Relaxed structures from a DFT study of interstitial N at the C core of the Frank partial of vacancy type in SiC (P63mc)

They can include metastable forms and reference structures, such as a clean host or a free molecule. Learned potentials proposed many of the starting structures, and made any amorphous part.

The defect in the dipole's cell (C360NSi360, charge +3), relaxed in r2SCAN:
721
Lattice="15.9459 -19.0004 0.0069 16.0182 19.0004 0.1043 0 0 12.3107" pbc="T T T"
Si 17.681 -13.526 0.03
C 17.708 -11.616 0.041
Si 15.932 -10.961 0.027
C 15.941 -9.07 0.035
C 14.217 -6.5 0.034
C 10.761 -3.761 0.029
Si 21.254 -10.855 0.067
C 21.256 -8.978 0.064
Si 19.476 -8.418 0.056
Si 24.802 -8.034 0.07
C 19.492 -6.536 0.068
Si 16.001 -5.934 0.055
Si 21.247 -5.856 0.075
C 16.055 -4.064 0.08
C 21.266 -3.993 0.09
Si 12.598 -3.374 0.065
Si 17.818 -3.437 0.094
C 17.892 -1.564 0.128
C 12.734 -1.542 0.129
Si 16.159 -0.94 0.125
Si 21.367 -0.91 0.141
C 16.121 0.925 0.15
Si 14.389 1.541 0.145
C 8.92 2.816 0.094
Si 5.29 3.057 0.06
C 14.278 3.399 0.124
C 19.48 3.424 0.14
Si 10.715 3.736 0.114
Si 21.237 3.991 0.14
Si 16.024 4.055 0.127
C 5.33 4.962 0.065
C 10.665 5.587 0.099
Si 7.091 5.775 0.083
C 15.998 5.928 0.11
C 21.263 5.852 0.104
Si 12.449 6.371 0.103
Si 17.762 6.573 0.108
C 7.119 7.667 0.073
C 12.462 8.246 0.09
C 17.764 8.468 0.09
Si 10.657 8.684 0.084
Si 15.989 9.081 0.089
C 10.665 10.561 0.069
Si 11.039 -0.928 0.155
C 11.013 0.868 0.185
Si 19.537 1.554 0.2
C 21.271 0.919 0.289
Si 9.214 0.993 0.282
C 8.067 -3.428 1.406
Si 6.163 0.386 1.405
C 25.253 0.465 1.356
C 16.743 -16.737 1.533
C 13.217 -14.037 1.525
Si 15.01 -13.48 1.545
C 9.724 -11.109 1.522
Si 13.28 -10.831 1.546
C 7.949 -8.403 1.499
Si 11.528 -8.177 1.534
C 11.55 -6.297 1.54
C 6.185 -5.682 1.491
Si 8.007 -5.309 1.462
C 2.647 -2.882 1.481
Si 4.473 -2.28 1.477
Si 24.233 -1.101 1.542
C 4.415 -0.314 1.514
Si 0.735 0.34 1.507
Si 27.172 0.532 1.501
C 18.587 -14.168 1.573
Si 20.361 -13.453 1.604
C 15.035 -11.566 1.56
C 20.386 -11.549 1.605
Si 18.592 -10.969 1.586
C 18.6 -9.079 1.59
C 13.275 -8.942 1.554
C 23.928 -8.743 1.609
Si 16.833 -8.45 1.58
Si 22.123 -8.292 1.605
C 16.859 -6.565 1.593
C 22.128 -6.429 1.612
Si 13.368 -5.857 1.572
Si 18.624 -5.931 1.608
Si 23.875 -5.704 1.605
C 18.664 -4.06 1.629
C 13.435 -4.006 1.602
C 23.854 -3.886 1.6
Si 15.218 -3.43 1.622
Si 20.413 -3.399 1.635
Si 9.879 -3.099 1.571
Si 25.506 -2.973 1.599
C 29.113 -2.932 1.584
C 30.866 -0.301 1.588
C 6.261 2.36 1.574
C 27.349 2.521 1.585
Si 2.6 2.919 1.552
Si 29.164 3.03 1.609
Si 7.986 3.305 1.635
Si 23.863 3.799 1.582
C 8.008 5.205 1.621
C 23.92 5.644 1.594
C 13.356 5.83 1.644
C 18.629 5.934 1.65
Si 25.741 5.995 1.612
Si 9.764 6.096 1.635
Si 15.118 6.536 1.645
Si 20.405 6.508 1.641
C 9.792 7.974 1.623
Si 7.979 8.385 1.613
C 15.118 8.421 1.63
C 20.412 8.393 1.623
Si 23.988 8.706 1.61
Si 13.327 8.941 1.626
Si 18.653 9.081 1.626
C 13.321 10.84 1.611
C 18.647 10.985 1.613
Si 11.514 11.3 1.606
Si 22.206 11.399 1.609
Si 16.862 11.638 1.611
C 11.503 13.214 1.596
C 16.854 13.565 1.598
Si 13.222 14.089 1.592
Si 18.65 14.184 1.598
Si 14.967 16.759 1.585
C 15.308 -1.563 1.659
C 20.503 -1.54 1.673
C 9.997 -1.251 1.708
Si 13.592 -0.935 1.665
Si 18.748 -0.935 1.672
C 13.563 0.909 1.683
C 18.693 0.929 1.726
Si 11.831 1.486 1.704
Si 16.959 1.562 1.693
C 11.653 3.296 1.656
C 16.883 3.437 1.669
C 22.078 3.362 1.684
Si 13.4 3.983 1.659
Si 18.632 4.057 1.674
C 8.782 -0.239 1.883
Si 22.161 1.518 1.868
C 7.442 -0.71 2.264
Si 24.468 1.276 2.839
Si 7.226 -2.573 2.864
C 14.017 -16.687 3.044
Si 8.862 -7.893 3.039
C 8.869 -6.002 3.01
Si 5.331 -4.953 3.027
C 5.378 -2.978 3.004
C 1.687 -0.308 3.043
Si 15.836 -16.083 3.069
C 15.892 -14.162 3.086
Si 17.681 -13.53 3.108
Si 12.366 -13.301 3.064
C 17.707 -11.619 3.119
C 12.378 -11.391 3.08
Si 15.932 -10.962 3.104
Si 21.257 -10.86 3.143
Si 10.633 -10.589 3.065
C 15.942 -9.071 3.113
C 21.258 -8.982 3.141
C 10.61 -8.701 3.068
Si 14.188 -8.377 3.098
Si 19.478 -8.421 3.134
Si 24.803 -8.035 3.147
C 14.218 -6.501 3.111
C 19.493 -6.538 3.146
C 24.808 -6.167 3.143
Si 16.003 -5.935 3.133
Si 10.698 -5.624 3.075
Si 26.528 -5.265 3.141
C 10.764 -3.758 3.103
Si 12.599 -3.371 3.141
Si 23.002 -3.311 3.137
C 26.501 -3.337 3.136
Si 28.159 -2.332 3.118
C 23.163 -1.416 3.111
C 28.049 -0.269 3.067
Si 3.494 0.344 3.055
Si 29.935 0.36 3.117
C 3.537 2.27 3.088
Si 5.323 2.981 3.105
C 24.682 3.093 3.102
Si 26.526 3.322 3.129
C 5.349 4.91 3.128
C 26.587 5.243 3.15
Si 23.063 6.323 3.143
C 7.121 7.656 3.149
C 23.069 8.198 3.148
C 10.665 10.56 3.146
Si 14.178 11.554 3.147
C 14.156 13.496 3.134
C 19.545 13.52 3.138
Si 15.935 14.192 3.135
C 15.91 16.125 3.125
Si 17.727 16.762 3.129
Si 21.248 -5.856 3.152
C 16.057 -4.065 3.158
C 21.266 -3.993 3.167
Si 17.819 -3.437 3.171
C 17.893 -1.564 3.205
C 12.74 -1.54 3.199
Si 11.048 -0.915 3.219
Si 16.16 -0.94 3.201
Si 21.367 -0.909 3.219
C 16.124 0.926 3.228
Si 14.393 1.543 3.221
C 8.951 2.833 3.184
C 14.277 3.4 3.202
C 19.479 3.424 3.218
Si 10.724 3.742 3.194
Si 21.237 3.991 3.217
Si 16.023 4.056 3.204
C 10.672 5.591 3.177
Si 7.098 5.758 3.155
C 15.998 5.928 3.187
C 21.263 5.852 3.182
Si 12.451 6.373 3.181
Si 17.762 6.574 3.185
C 12.464 8.247 3.168
C 17.764 8.468 3.168
Si 10.658 8.682 3.161
Si 21.317 8.95 3.159
Si 15.989 9.081 3.167
C 21.307 10.845 3.15
C 15.978 10.986 3.152
Si 19.544 11.589 3.15
C 11.052 0.882 3.251
Si 19.536 1.554 3.277
C 21.27 0.919 3.366
Si 9.263 1.014 3.352
C 8.059 -3.393 4.428
C 25.252 0.465 4.433
Si 8.006 -5.286 4.521
C 16.753 -16.738 4.608
C 18.592 -14.175 4.646
C 13.216 -14.037 4.602
Si 15.008 -13.479 4.622
C 15.034 -11.566 4.637
C 9.724 -11.109 4.6
Si 13.279 -10.83 4.623
C 13.275 -8.941 4.631
C 7.948 -8.404 4.578
Si 11.528 -8.176 4.611
C 11.551 -6.296 4.615
Si 13.369 -5.856 4.649
C 6.186 -5.677 4.567
Si 9.877 -3.081 4.629
C 2.645 -2.882 4.562
Si 4.47 -2.294 4.551
Si 24.233 -1.101 4.619
C 4.442 -0.319 4.597
Si 0.757 0.34 4.58
Si 6.156 0.424 4.649
Si 27.171 0.532 4.578
Si 2.614 2.911 4.624
Si 20.373 -13.477 4.668
C 20.391 -11.564 4.675
Si 18.596 -10.974 4.66
C 18.603 -9.083 4.667
C 23.928 -8.745 4.685
Si 16.835 -8.452 4.657
Si 22.124 -8.291 4.681
C 16.86 -6.566 4.671
C 22.128 -6.428 4.689
Si 18.625 -5.931 4.685
Si 23.875 -5.703 4.682
C 18.664 -4.06 4.706
C 13.437 -4.005 4.677
C 23.854 -3.885 4.678
Si 15.219 -3.429 4.698
Si 20.413 -3.399 4.712
Si 25.506 -2.972 4.676
C 29.116 -2.931 4.662
C 15.311 -1.563 4.735
Si 13.596 -0.935 4.738
Si 18.748 -0.935 4.75
C 30.879 -0.3 4.664
C 6.288 2.35 4.654
C 27.348 2.521 4.662
Si 29.163 3.03 4.685
Si 8.013 3.316 4.715
C 11.658 3.3 4.74
C 16.881 3.437 4.747
Si 23.863 3.798 4.659
Si 13.402 3.985 4.739
C 8.011 5.208 4.702
C 23.919 5.644 4.672
C 13.358 5.832 4.723
C 18.628 5.934 4.728
Si 25.74 5.995 4.69
Si 9.768 6.097 4.713
Si 15.119 6.536 4.723
Si 20.405 6.508 4.719
C 9.793 7.974 4.702
Si 7.98 8.382 4.689
C 15.119 8.422 4.709
C 20.412 8.393 4.702
Si 23.988 8.705 4.689
Si 13.328 8.942 4.704
Si 18.652 9.08 4.705
C 13.322 10.84 4.689
C 18.647 10.985 4.692
Si 11.514 11.3 4.684
Si 22.208 11.402 4.687
Si 16.862 11.638 4.689
C 11.503 13.214 4.674
C 16.854 13.565 4.677
Si 13.223 14.09 4.67
Si 18.65 14.182 4.675
Si 14.971 16.76 4.662
C 20.503 -1.54 4.75
C 10.038 -1.238 4.769
C 13.571 0.91 4.764
C 18.692 0.929 4.804
Si 11.843 1.491 4.781
Si 16.959 1.562 4.772
C 22.078 3.362 4.761
Si 18.632 4.057 4.752
C 8.852 -0.196 4.886
Si 22.16 1.517 4.946
C 7.503 -0.683 5.172
Si 7.236 -2.567 5.884
Si 24.468 1.276 5.917
C 14.017 -16.687 6.118
Si 15.835 -16.081 6.14
Si 12.366 -13.301 6.141
Si 10.632 -10.587 6.142
C 10.608 -8.698 6.144
Si 8.86 -7.885 6.113
C 8.865 -5.987 6.08
Si 10.697 -5.621 6.147
Si 5.335 -4.947 6.104
C 5.387 -2.961 6.078
C 1.702 -0.306 6.125
C 28.048 -0.269 6.141
C 15.891 -14.161 6.159
Si 17.68 -13.528 6.178
C 17.706 -11.618 6.193
C 12.377 -11.39 6.158
Si 15.932 -10.961 6.18
Si 21.257 -10.857 6.213
C 15.942 -9.071 6.19
C 21.258 -8.98 6.215
Si 14.188 -8.377 6.175
Si 19.477 -8.42 6.21
Si 24.803 -8.034 6.224
C 14.219 -6.501 6.188
C 19.493 -6.537 6.223
C 24.808 -6.167 6.22
Si 16.003 -5.934 6.21
Si 21.247 -5.856 6.229
Si 26.528 -5.265 6.219
C 16.058 -4.064 6.234
C 21.265 -3.993 6.245
C 10.762 -3.754 6.169
Si 12.601 -3.371 6.214
Si 17.819 -3.437 6.248
Si 23.002 -3.311 6.215
C 26.501 -3.337 6.213
Si 28.159 -2.332 6.195
C 23.162 -1.415 6.189
Si 3.519 0.351 6.16
Si 29.933 0.36 6.189
C 3.547 2.273 6.168
Si 5.333 2.977 6.207
C 24.682 3.093 6.179
Si 26.526 3.322 6.207
C 5.352 4.91 6.203
C 26.587 5.243 6.228
Si 7.099 5.761 6.234
Si 23.062 6.323 6.221
C 7.12 7.659 6.227
C 12.464 8.247 6.246
C 23.069 8.197 6.226
C 17.764 8.468 6.247
Si 10.658 8.683 6.239
Si 21.317 8.952 6.237
Si 15.989 9.081 6.245
C 10.665 10.561 6.224
C 21.308 10.848 6.228
C 15.978 10.986 6.231
Si 14.178 11.554 6.225
Si 19.545 11.592 6.228
C 14.156 13.497 6.212
C 19.549 13.525 6.216
Si 15.936 14.194 6.213
C 15.913 16.127 6.204
Si 17.731 16.763 6.21
C 17.894 -1.564 6.282
C 12.752 -1.542 6.276
Si 11.065 -0.914 6.286
Si 16.162 -0.94 6.278
Si 21.367 -0.909 6.297
C 11.053 0.882 6.328
C 16.124 0.926 6.308
Si 14.393 1.543 6.303
C 8.947 2.83 6.271
C 14.277 3.4 6.282
C 19.479 3.423 6.296
Si 10.724 3.741 6.276
Si 21.237 3.991 6.295
Si 16.024 4.056 6.283
C 10.671 5.59 6.258
C 15.998 5.928 6.266
C 21.263 5.852 6.26
Si 12.452 6.373 6.259
Si 17.762 6.574 6.264
C 21.27 0.919 6.445
Si 9.26 1.005 6.383
Si 19.536 1.553 6.356
C 8.059 -3.363 7.497
C 25.253 0.465 7.51
C 6.188 -5.67 7.646
Si 8.004 -5.277 7.591
C 2.651 -2.877 7.642
Si 4.479 -2.276 7.638
Si 0.734 0.342 7.647
C 16.745 -16.735 7.679
C 18.587 -14.164 7.717
C 13.217 -14.036 7.679
Si 15.01 -13.479 7.698
Si 20.358 -13.442 7.728
C 15.036 -11.566 7.715
C 20.384 -11.541 7.741
C 9.724 -11.108 7.678
Si 18.59 -10.965 7.734
Si 13.28 -10.83 7.7
C 18.599 -9.077 7.744
C 13.275 -8.941 7.708
C 7.948 -8.401 7.653
Si 16.833 -8.449 7.734
Si 11.528 -8.176 7.686
C 16.858 -6.564 7.749
C 11.551 -6.297 7.688
Si 13.369 -5.857 7.724
Si 9.888 -3.092 7.701
C 29.114 -2.932 7.739
Si 24.233 -1.101 7.697
C 4.442 -0.311 7.718
C 30.866 -0.299 7.733
Si 27.172 0.532 7.654
C 27.349 2.521 7.739
Si 2.601 2.923 7.694
Si 23.863 3.799 7.737
C 23.92 5.644 7.749
Si 13.223 14.09 7.748
Si 14.968 16.76 7.739
C 23.928 -8.742 7.762
Si 22.123 -8.291 7.758
C 22.127 -6.428 7.766
Si 18.624 -5.93 7.763
Si 23.875 -5.704 7.759
C 18.663 -4.06 7.784
C 13.438 -4.007 7.752
C 23.854 -3.885 7.755
Si 15.22 -3.43 7.775
Si 20.412 -3.399 7.79
Si 25.506 -2.972 7.753
C 15.315 -1.563 7.813
C 20.502 -1.54 7.829
C 10.052 -1.253 7.836
Si 13.602 -0.936 7.815
Si 18.747 -0.935 7.829
C 13.563 0.909 7.846
C 6.275 2.407 7.768
Si 29.164 3.03 7.761
Si 8 3.322 7.799
C 11.654 3.296 7.823
C 16.882 3.437 7.825
C 22.078 3.362 7.839
Si 13.401 3.983 7.819
Si 18.632 4.057 7.83
C 8.011 5.214 7.784
C 13.356 5.83 7.802
C 18.629 5.934 7.806
Si 25.741 5.995 7.767
Si 9.766 6.099 7.792
Si 15.118 6.536 7.802
Si 20.405 6.509 7.797
C 9.793 7.976 7.78
Si 7.98 8.387 7.765
C 15.118 8.421 7.787
C 20.412 8.393 7.779
Si 23.988 8.707 7.765
Si 13.327 8.942 7.782
Si 18.653 9.081 7.782
C 13.321 10.84 7.767
C 18.647 10.987 7.77
Si 11.514 11.3 7.761
Si 22.209 11.405 7.764
Si 16.863 11.639 7.767
C 11.503 13.214 7.751
C 16.856 13.567 7.755
Si 18.653 14.187 7.754
C 8.853 -0.265 7.897
C 18.692 0.929 7.883
Si 11.831 1.487 7.859
Si 16.958 1.561 7.852
Si 22.161 1.517 8.023
Si 6.116 0.506 8.183
C 7.552 -0.689 8.289
Si 7.252 -2.593 8.997
Si 24.469 1.276 8.994
C 14.017 -16.687 9.196
Si 15.835 -16.081 9.219
C 15.893 -14.16 9.238
Si 12.367 -13.301 9.219
C 12.378 -11.39 9.235
Si 10.633 -10.586 9.219
C 10.609 -8.696 9.221
Si 8.861 -7.885 9.188
C 8.865 -5.985 9.152
Si 10.7 -5.628 9.222
Si 5.337 -4.945 9.185
C 10.768 -3.766 9.242
C 5.397 -2.954 9.162
C 1.64 -0.305 9.19
C 28.047 -0.269 9.219
Si 3.416 0.35 9.215
C 3.521 2.295 9.235
Si 17.682 -13.525 9.257
C 17.709 -11.615 9.271
Si 15.933 -10.96 9.258
Si 21.253 -10.854 9.292
C 15.941 -9.07 9.268
C 21.255 -8.977 9.294
Si 14.187 -8.376 9.253
Si 19.475 -8.417 9.288
Si 24.802 -8.034 9.302
C 14.216 -6.5 9.266
C 19.492 -6.536 9.301
C 24.807 -6.166 9.298
Si 16.001 -5.933 9.288
Si 21.247 -5.856 9.307
Si 26.528 -5.265 9.296
C 16.055 -4.063 9.313
C 21.265 -3.993 9.323
Si 12.606 -3.376 9.29
Si 17.818 -3.436 9.327
Si 23.002 -3.311 9.293
C 26.5 -3.338 9.291
Si 28.158 -2.332 9.272
C 12.756 -1.545 9.349
C 23.163 -1.416 9.266
Si 29.931 0.361 9.267
Si 5.281 3.113 9.255
C 24.683 3.093 9.257
Si 26.527 3.323 9.284
C 5.322 4.994 9.265
C 26.588 5.243 9.305
C 10.666 5.588 9.336
Si 7.092 5.785 9.306
C 15.997 5.927 9.343
C 21.263 5.852 9.338
Si 23.063 6.324 9.298
Si 12.45 6.371 9.337
Si 17.762 6.574 9.341
C 7.119 7.673 9.303
C 12.462 8.246 9.324
C 23.069 8.199 9.303
C 17.764 8.468 9.324
Si 10.658 8.685 9.316
Si 21.318 8.952 9.314
Si 15.989 9.081 9.323
C 10.665 10.562 9.302
C 21.309 10.85 9.305
C 15.978 10.987 9.308
Si 14.177 11.554 9.303
Si 19.546 11.593 9.306
C 14.155 13.496 9.289
C 19.551 13.528 9.294
Si 15.935 14.193 9.291
C 15.908 16.124 9.282
Si 17.722 16.764 9.286
C 17.892 -1.564 9.362
Si 11.072 -0.93 9.356
Si 16.159 -0.94 9.359
Si 21.367 -0.91 9.375
C 11.021 0.867 9.405
C 16.12 0.925 9.387
Si 14.389 1.541 9.382
Si 19.537 1.554 9.433
C 8.925 2.818 9.354
C 14.278 3.398 9.36
C 19.48 3.424 9.374
Si 10.721 3.738 9.357
Si 21.237 3.991 9.373
Si 16.024 4.055 9.361
C 21.271 0.919 9.522
Si 9.231 0.995 9.493
C 8.073 -3.382 10.592
C 25.253 0.465 10.588
Si 5.929 0.72 10.636
C 7.95 -8.4 10.73
C 6.19 -5.674 10.722
Si 8.009 -5.291 10.673
C 2.652 -2.871 10.719
Si 4.48 -2.254 10.714
C 4.323 -0.273 10.748
Si 0.725 0.342 10.737
Si 27.172 0.532 10.733
C 16.742 -16.735 10.762
C 18.587 -14.163 10.801
C 13.218 -14.037 10.757
Si 15.011 -13.479 10.777
Si 20.357 -13.439 10.828
C 15.036 -11.566 10.793
C 20.385 -11.54 10.833
C 9.725 -11.107 10.755
Si 18.59 -10.965 10.817
Si 13.28 -10.83 10.778
C 18.598 -9.077 10.823
C 13.274 -8.941 10.786
C 23.927 -8.741 10.841
Si 16.832 -8.449 10.812
Si 22.122 -8.291 10.837
Si 11.527 -8.175 10.766
C 16.858 -6.564 10.827
C 22.127 -6.428 10.844
C 11.548 -6.295 10.77
Si 13.367 -5.857 10.805
Si 18.624 -5.93 10.841
Si 23.875 -5.704 10.837
C 13.433 -4.005 10.835
C 23.854 -3.886 10.833
Si 9.906 -3.118 10.78
Si 25.506 -2.973 10.831
C 29.112 -2.933 10.817
Si 24.233 -1.101 10.775
C 30.861 -0.3 10.818
C 27.349 2.521 10.817
C 6.178 2.57 10.798
Si 2.598 2.925 10.781
Si 29.164 3.03 10.84
Si 23.864 3.799 10.815
C 23.92 5.645 10.827
Si 25.741 5.995 10.845
Si 7.978 8.389 10.845
Si 23.989 8.707 10.842
C 13.321 10.84 10.844
C 18.648 10.987 10.847
Si 11.513 11.3 10.839
Si 22.21 11.402 10.842
Si 16.863 11.64 10.844
C 11.502 13.214 10.829
C 16.857 13.568 10.832
Si 13.222 14.089 10.825
Si 18.654 14.191 10.831
Si 14.965 16.759 10.818
C 18.663 -4.06 10.862
Si 15.217 -3.429 10.855
Si 20.412 -3.399 10.868
C 15.305 -1.563 10.894
C 20.503 -1.54 10.906
C 10.08 -1.283 10.895
Si 13.588 -0.938 10.899
Si 18.748 -0.935 10.906
C 13.551 0.906 10.921
Si 11.815 1.479 10.945
Si 16.959 1.562 10.928
Si 7.965 3.345 10.869
C 11.653 3.29 10.896
C 16.883 3.437 10.902
C 22.079 3.362 10.917
Si 13.4 3.98 10.895
Si 18.633 4.057 10.907
C 8.003 5.229 10.855
C 13.355 5.828 10.879
C 18.629 5.934 10.883
Si 9.761 6.103 10.869
Si 15.117 6.535 10.879
Si 20.405 6.509 10.874
C 9.791 7.978 10.857
C 15.118 8.421 10.864
C 20.412 8.393 10.856
Si 13.326 8.941 10.86
Si 18.653 9.082 10.86
C 8.896 -0.336 11.032
C 18.693 0.929 10.96
Si 22.161 1.517 11.101
C 7.749 -0.804 11.734
N 6.793 0.13 12.043
Si 24.469 1.276 12.072
C 8.864 -5.99 12.238
C 5.418 -2.946 12.238
Si 7.311 -2.679 12.155
C 14.016 -16.688 12.276
Si 15.834 -16.082 12.301
C 15.892 -14.161 12.318
Si 12.367 -13.301 12.297
C 12.378 -11.39 12.313
Si 10.633 -10.587 12.297
C 10.61 -8.698 12.3
Si 14.187 -8.377 12.331
Si 8.861 -7.888 12.268
Si 10.697 -5.627 12.31
Si 5.339 -4.949 12.26
C 23.163 -1.416 12.344
C 1.654 -0.305 12.282
C 28.046 -0.27 12.299
Si 3.446 0.352 12.307
Si 29.93 0.36 12.35
C 3.52 2.288 12.327
C 24.683 3.093 12.335
C 24.807 -6.166 12.376
Si 26.528 -5.265 12.374
Si 23.002 -3.311 12.371
C 26.5 -3.338 12.369
Si 28.158 -2.333 12.351
Si 26.527 3.322 12.362
C 26.588 5.243 12.383
Si 23.063 6.324 12.375
C 23.07 8.198 12.38
Si 21.317 8.95 12.391
C 21.308 10.846 12.381
C 15.978 10.986 12.385
Si 14.177 11.554 12.38
Si 19.547 11.592 12.383
C 14.155 13.496 12.367
C 19.552 13.528 12.371
Si 15.934 14.193 12.368
C 15.907 16.124 12.358
Si 17.721 16.765 12.365
